bare bixbyite In2O3(111), ligand transfer O* + MoF6 → O-MoF5* + F*, which hands F to a top In atom (originally bonded to 5 O), 1.78 nm² cell; transition-state theory on HSE06-D3(BJ)//r2SCAN+rVV10 (remark: not checked against measurements; a higher saddle may lie on the way; the ligand ends on another atom); base-10 logarithm of the forward rate constant in s⁻¹ at 150 °C, with the adsorbed state as the initial state 11.1; base-10 logarithm of the forward rate constant in s⁻¹ at 250 °C, with the adsorbed state as the initial state 11.6; base-10 logarithm of the forward rate constant in s⁻¹ at 350 °C, with the adsorbed state as the initial state 11.9
amorphous Ga-Zn-O with Ga:Zn = 1:5, O atom (neighbours Ga at 1.77 Å (which has 3 O), Zn at 1.96 Å (4 O), Zn at 2.02 Å (4 O); 1.86 Å from the defect) at an O vacancy (charge +2; the missing O was bonded to 1 Ga and 2 Zn; nearest metals Zn at 2.0 Å, Ga at 2.0 Å, Zn at 2.5 Å, Zn at 3.2 Å and Ga at 3.2 Å), spectral broadening 1 eV, measured ZnO peak used as the energy calibration standard; r2SCAN with half a core hole (remark: such values missed their lab check; a learned potential made the glass); O K-edge absorption onset at a cross section of 0.25 Mb 531.04 eV; O K-edge XAS centroid (528–548 eV) 538.82 eV; 1st peak energy in O K-XANES (of 5 peaks) 532.6 eV; energy of the 2nd of 5 peaks in the O K-edge XANES 534.8 eV; position of the 3rd of 5 oxygen K-edge X-ray absorption peaks 537.4 eV; energy of the 4th of 5 peaks in the oxygen K-edge X-ray absorption spectrum 542.7 eV
aqueous conversion of [Ce(C9H6NO)(H2O)6]²⁺ (square antiprismatic, doublet, ligand bound by 1 phenolic O and 1 ring N) to [Ce(C9H6NO)(H2O)7]²⁺ (dodecahedral, doublet, ligand bound by 1 phenolic O), balanced by liquid water; ligand, in any protonation state: 8-hydroxyquinolinate; PBE0-D3(BJ)/SMD//B3LYP-D4 with no outer waters (remark: not checked against measurements); standard-state Gibbs free energy change (25 °C) 17.3 kJ mol⁻¹
borophosphosilicate glass (BPSG) with 3 B and 2 P atoms per 14 Si atoms (Si$_{28}$B$_6$P$_4$O$_{75}$ cell), reaction B-O + H2S → B-SH + H-O of one molecule with one B-O bond, one typical scissile bond of 1.36 Å, first coordination shell of the attacked B: 3 O, of the leaving O: 1 B and 1 Si subtending 137°; transition-state theory on r2SCAN+rVV10 (remark: not checked against measurements; the glass is a bond-switching model; the attacked bond doesn't fully break; no tunnelling or back reaction); decadic logarithm of the kinetic prefactor in s⁻¹ with the zero-point vibrational term at 25 °C 14.1; intrinsic rate constant at 400 °C with the molecule in place at the bond (log10 of the value in s⁻¹) -0.1; decadic logarithm of the rate in s⁻¹, normalised per bond, with the dissolved molecules in equilibrium with 1 bar of gas at 400 °C -9.1; decadic logarithm of the kinetic prefactor in s⁻¹ with the zero-point vibrational term at 400 °C 13.2; intrinsic rate constant at 900 °C with the molecule in place at the bond (log10 of the value in s⁻¹) 5.3; decadic logarithm of the rate in s⁻¹, normalised per bond, with the dissolved molecules in equilibrium with 1 bar of gas at 900 °C -3.0
heavily titanium-doped 3C-SiC (F-43m, doping concentration 3.0×10²¹ cm⁻³, 6.25% Si-site substitution), periodic dopants in the neutral charge state, lattice vectors of the r2SCAN-relaxed undoped host, spin-orbit effects omitted; DFT (r2SCAN) (remark: not checked against measurements); mean position of the second-lowest Ti d resonance in the conduction band with respect to the valence band top 4.39 eV; second-lowest Ti d conduction-band level bottom above the VBM 4.10 eV; maximum energy of the second-lowest Ti d level within the conduction band above the VBM 4.67 eV; occupation of the second-lowest conduction-band Ti d level 0.0 %; Ti character of the second-lowest Ti d resonance in the conduction band 46 %
m-hafnium(IV) oxide, lanthanum–zirconium defect pair (La$_{\mathrm{Hf}}$–Zr$_{\mathrm{Hf}}$), total magnetization (μB): 3 for q = +2, 2 for q = +1; DD-r2SCAN + one-dimensional multiphonon theory with HSE06 coupling (remark: the host also self-traps holes; from an extrapolated curve; such values missed their lab check badly, and real capture can be far faster); hole capture cross section by direct multiphonon emission at 300 K for the defect in charge state +1 6.1e-17 cm²
amorphous In-Ga-Zn oxide (In:Ga:Zn = 2:1:1), H atom (neighbours In at 2.01 Å (which has 5 O), In at 2.25 Å (4 O), In at 2.28 Å (4 O); nearest O at 2.65 and 2.74 Å) at an O vacancy holding one H (charge 0; as H on metal; the missing O was bonded to 3 In and 1 Zn; nearest metals In at 2.0 Å, In at 2.1 Å, In at 2.4 Å, Zn at 2.5 Å and Zn at 3.5 Å); DFT (r2SCAN) (remark: not checked against measurements; a learned potential made the glass; it may ionize in a larger cell; this form is never the stable one in HSE06); A$_{iso}$(¹H) 171 MHz; principal value of A(¹H) with the smallest magnitude 165 MHz; intermediate-magnitude principal value of the ¹H hyperfine tensor 166 MHz; ¹H HFCC (largest-magnitude principal component) 181 MHz
gaseous IrMe, name: methyliridium; binary-encounter-Bethe (BEB) theory on G0W0 levels//ωB97X-D3(BJ) (remark: not checked against measurements); total cross section for ionization by electron impact at 8 eV 0.0178 Å²; total cross section for ionization by electron impact at 10 eV 0.568 Å²; total cross section for ionization by electron impact at 12 eV 1.61 Å²; total cross section for ionization by electron impact at 15 eV 3.29 Å²; total cross section for ionization by electron impact at 20 eV 5.84 Å²; total cross section for ionization by electron impact at 30 eV 8.88 Å²
indium gallium zinc oxide [P2/m], hafnium–vacancy defect pair (Hf$_{\mathrm{In}}$–V$_{\mathrm{In}}$), Ga and Zn ordered in rows, charge -1, spin 1/2, on the In site with 6 O at a mean 2.19 Å and the In site with 6 O at a mean 2.19 Å, about C1 symmetry, nucleus: In with 6 O at 2.11 to 2.26 Å, 3.99 Å from the atom with the most spin; PBEsol on HSE06 geometries (remark: the sign means little, as η is near 1); indium-115 quadrupole coupling constant eQV_zz/h -126 MHz
initial complex of RhCl3 with BBr3 on the gas-phase ligand-exchange pathway to RhBrCl2 + BBr2Cl, singlet; PBE0-D3(BJ)//ωB97X-D3(BJ) (remark: not checked against measurements; a ground state's spin is unsure); ΔH(298 K) relative to separated reactants -67.4 kJ mol⁻¹
SiH$_3$N(CH$_3$)$_2$ surface species on the silicon termination of C54-TiSi$_2$(111) with N(CH$_3$)$_2$ preadsorbed at an areal density of 3.7 nm⁻², simulation cell of 1.36 nm² in the surface plane; RPBE//rev-vdW-DF2 (remark: the same calculation in rev-vdW-DF2 missed its lab check on clean surfaces; an adsorbed state may be short-lived; it may split as it lands; it binds differently on the clean surface); change in E$_{ads}$ with respect to the pristine surface (positive = less strongly bound) 0.28 eV
Si(001) with an overlayer of SiO$_2$ (model 3), Si vacancy (charge +1; spin moment 1 μB; 3.4 Å into the Si from the interface; nearest its centre are Si at 0.3 Å, Si at 2.2 Å and Si at 2.4 Å) in a stack; PBEsol on HSE06 geometries (remark: atoms' shifts narrowly missed their lab check; one small model of the interface; atoms move off their sites; the defect has rebonded away from its first site); Si 2p ΔBE due to the defect (initial state, single atom, r = 0.3 Å from the defect centre) 0.63 eV; Si 2p ΔBE due to the defect (initial state, single atom, r = 2.2 Å from the defect centre) 0.53 eV; mean initial-state Si 2p core-electron binding energy shift (ΔCEBE) induced by the defect on 2 atoms lying 2.4 Å from its centre 0.21 eV; Si 2p ΔBE due to the defect (initial state, single atom, r = 2.8 Å from the defect centre) 0.86 eV; initial-state contribution to the defect-induced Si 2p binding-energy shift ΔE$_B$ of an individual atom 3.7 Å from the defect center (algebraically lower of 2 distinct shifts at that distance) 0.32 eV; defect-induced chemical shift of the silicon 2p binding energy (initial state, one atom, higher-valued of 2 environments at 3.7 Å from the defect centre) 0.54 eV
amorphous In-Ga-O with In:Ga = 1:5, O atom (bonded to 3 Ga at 1.85 to 1.89 Å) (the lower in coupling of 2 such), defect-free, melt-quenched sample 4; DFT (r2SCAN) (remark: such values missed their lab check; a learned potential made the glass); ¹⁷O quadrupolar coupling constant C_Q 5.31 MHz; asymmetry parameter η of the electric field gradient tensor 0.15
m-phase Hf$_{0.5}$Zr$_{0.5}$O$_2$ (P21/c), Sr dopant at 3.12% of cation sites, O vacancies at 1.56% (charge-compensating) and 1.56% (uncompensated) of O sites, fully relaxed, single Zr$_{16}$Hf$_{15}$SrO$_{62}$ SQS; HSE06 on r2SCAN+rVV10 geometries (remark: not checked against measurements); E − E_Pca2_1 -46.9 meV per formula unit
adsorbed H atom on the mixed Al–Co termination of CoAl(110) in the presence of preadsorbed O (14.3 atoms nm⁻²), simulation cell of 0.91 nm² in the surface plane; rev-vdW-DF2 (remark: the surface itself rearranges; the program warned about an electronic state; the layer rearranges into a lower form than its reference; the layer has a lower arrangement that the search missed; may include a further rebuilding of the surface; the layer is metastable); sum of net atomic Bader charges over the adsorbate -0.30 e; work function change upon adsorption, ΔΦ 0.05 eV; upper end of the adsorbate's harmonic vibrational spectrum 1418 cm-1
bixbyite yttrium sesquioxide, substitutional bismuth on the yttrium site (Bi$_{\mathrm{Y}}$), charge -1, spin 1/2, on the Y site with 6 O at a mean 2.28 Å, about C3 symmetry, nucleus: Bi with 6 O at 2.37 to 2.61 Å, part of the defect and with the most spin; PBEsol on HSE06 geometries (remark: this charge is never the stable one); ∫(ρ↑ − ρ↓) dV over the atom's Voronoi cell 0.410 electrons
otherwise H-saturated Ge(001)(2×1), reaction CH2CH(CH3)2* → H* + CH2C(CH3)2(g) (β-hydride elimination; the group's β H atom goes to the Ge atom that bore the alkyl) at the two atoms of one dimer (Ge-CH2CH(CH3)2 and Ge-H), 2.56 nm² slab cell; HSE06-D3(BJ)//r2SCAN+rVV10 with a ωB97M-V cluster correction (remark: not checked against measurements); energy of reaction to the separated products 1.44 eV; reaction energy ΔE before by-product desorption, products adsorbed 1.12 eV; energy needed to release the adsorbed product into the gas phase 0.33 eV
monoclinic zirconium(IV) oxide [P2$_1$/c], gallium–nitrogen defect pair (Ga$_{\mathrm{Zr}}$–N$_{\mathrm{O}}$), charge +2, on the O site with 3 Zr at 2.05 to 2.16 Å, atom: N with 2 O at 1.42 to 1.46 Å, 1 Ga at 1.91 Å and 1 Zr at 2.43 Å, part of the defect; PBEsol ΔSCF on r2SCAN geometries (remark: such values missed their lab check); N 1s core-level binding energy shift relative to substitutional N on the O site in charge state -1 5.87 eV
bare Cu2O(111), C atom (in C2H5; bonded to 2 H and C, and to O of the surface) of reacted GaEt3 (split into C4H10Ga (on O) and C2H5CuO (with CuO from the slab, with no bond to the surface)), coverage 0.81 per nm²; r2SCAN on r2SCAN+rVV10 geometries (remark: another termination may be more stable; the surface is metastable, as it has a lower form; includes a rearrangement of the slab; other products may be lower); ground-state partial charge on C from Bader analysis 0.49 e; QTAIM charge of C in the presence of the core hole, including the hole's charge -0.58 e; screening electrons gained by the adsorbate with the core hole (Bader count, which overstates charge transfer) 0.62
reaction Rh(EtCp)(chd)* → Rh(cyclo[CH2CHCHCHCHCH])(EtCp)* + H* on Rh(111) precovered with 7.6 O per nm², 1.57 nm² cell, chd: 1,3-cyclohexadiene; optB88-vdW//rev-vdW-DF2 (remark: the same calculation in rev-vdW-DF2 missed its lab check on clean surfaces' barriers; the layer rearranges into a lower form than its reference; includes a transfer of charge that depends on the cell, and is probably overstated; the layer has a lower arrangement that the search missed; counts from the reactant's rearranged layer; the top may be too high, as its layer is in a higher form than the reactant's; the search may have missed a lower arrangement of the layer); intrinsic activation energy of the surface step, from the adsorbed reactant 0.35 eV
Th diffusion along the coincidence interface of Ir(111) with bcc Ta(110), heterointerface cell of 6:5 surface cells at 19.5°, Ta lattice strained to fit by 0.8% and -1.3%; DFT (r2SCAN) (remark: this method missed its lab check; an idealized interface; may depend on the cell's width); migration energy of the substitutional thorium–iridium vacancy complex along [$\bar{1}$01] 2.38 eV; migration energy of the substitutional thorium–iridium vacancy complex along [1$\bar{2}$1] 2.38 eV
adsorbate-free wurtzite-structure ZnO(10$\bar{1}$0), ordered monolayer of the phosphonic acid C12H24F3O3P (R-PO(OH)2 → RPO3H* + H*, R = 12,12,12-trifluorododecyl, H* on a surface anion), coverage 3.98 molecules nm⁻², 2 per surface cell; rev-vdW-DF2 (remark: not checked against measurements; protons moved, so the layer isn't quite the equation's product); SAM formation energy per molecule vs the unfunctionalized surface and gas-phase precursor (negative if exothermic) -3.81 eV; ΔE$_{rxn}$ per unit area (vs uncoated surface + gas, negative if exothermic) -15.1 eV/nm²
4H-carborundum [P6$_3$mc], aluminum–boron defect pair (Al$_{\mathrm{Si}}$–B$_{\mathrm{C}}$), 4H polytype, charge -1, spin 1/2, on the hexagonal site of Si and the quasi-cubic site of C, about Cs symmetry, nucleus: Si with 3 C at 1.89 to 1.90 Å and 1 B at 1.91 Å, 1.91 Å from the atom with the most spin; r2SCAN on HSE06 geometries; ∫(ρ↑ − ρ↓) dV over the atom's Voronoi cell 0.010 electrons
amorphous multicomponent oxide with In, Ga and Zn cations in a mole ratio of 1:4:1, O atom (bonded to 1 In and 2 Ga at 1.84 to 2.15 Å), defect-free, melt-quenched sample 4; HSE06 on r2SCAN geometries (remark: such values missed their lab check; a learned potential made the glass); ¹⁷O quadrupolar coupling constant C_Q 5.97 MHz